Simulation summary

TPSS predicts that rhombohedral Ag3CuSe2 (space group R-3m, No. 166) (remark: doubtful: it includes the strain energy of another functional's geometry) has a formation energy of 0.2 eV per atom. DFT-r2SCAN gives ZrCoGe (space group P63/mmc) a formation energy of -0.6 eV per atom. DFT-PBEsol gives rhombohedral DyTlSe2 (space group R-3m, No. 166) a formation energy of -1.3 eV per atom. MACE-MPA-0 (machine-learned potential) gives Nb2MoCo6Al3 (space group P4/mmm) a formation energy of -0.3 eV per atom. OFR2 gives YCo2NiGa4 (space group R-3m) (remark: doubtful: it includes the strain energy of another functional's geometry) a formation energy of -0.4 eV per atom. DFT-PBEsol predicts that tetragonal ordered FeCu2In0.5Ga0.5 (space group P4/mmm, No. 123) has a formation energy of 0.1 eV per atom. LAK gives tetragonal Zr5Se4 (space group I4/m, No. 87) (remark: doubtful: it includes the strain energy of another functional's geometry) a formation energy of -1.1 eV per atom. DFT-r2SCAN gives trigonal Ti3Ta3C4 (space group P3m1, No. 156) a formation energy of -0.7 eV per atom. HSE06+D3(BJ) gives triclinic C26H10N4S4 (space group P-1, No. 2) (remark: doubtful: it includes the strain energy of another functional's geometry) a formation energy of 0.2 eV per atom. DFT (LDA) gives cubic Ti2MnFe (space group Pm-3m, No. 221) (remark: doubtful) a formation energy of -0.4 eV per atom. LAK gives orthorhombic SnPtS4 (space group Pma2, No. 28) (remark: doubtful: it includes the strain energy of another functional's geometry) a formation energy of -0.5 eV per atom. PBEsol+D3(BJ) predicts that monoclinic C7H7NO2Te4 (space group P2_1/c, No. 14) (remark: doubtful: it includes the strain energy of another functional's geometry) has a formation energy of 0.0 eV per atom.